First-principles data

| formula | system | functional | remark | result |
|---|---|---|---|---|
| a-SiO2 (4.1 OH/nm²) | reaction O-H* + GaMe3 → O-GaMe2* + CH4 (first ligand exchange), 1.45 nm² supercell | transition-state theory on HSE06-D3(BJ)//r2SCAN+rVV10 with a CCSD(T) cluster correction | r2SCAN+rVV10 missed its lab check on barriers; one patch of a glass that a learned potential made | common logarithm of the rate coefficient in s⁻¹ for reaction from the adsorbed state at T = 300 °C 9.0; common logarithm of the rate coefficient in s⁻¹ for reaction from the adsorbed state at T = 400 °C 9.6 |
| an isolated pair of neutral Si and Ca atoms | lowest electronic state found | scalar-relativistic r2SCAN | - | ΔE from the lowest to the next-lowest electronic configuration found at R = 0.15 Å 0.50 eV; ΔE from the lowest to the next-lowest electronic configuration found at R = 0.2 Å 0.65 eV; ΔE from the lowest to the next-lowest electronic configuration found at R = 0.25 Å 0.48 eV; ΔE from the lowest to the next-lowest electronic configuration found at R = 0.3 Å 0.07 eV; ΔE from the lowest to the next-lowest electronic configuration found at R = 0.7 Å 0.57 eV; ΔE from the lowest to the next-lowest electronic configuration found at R = 0.8 Å 0.75 eV |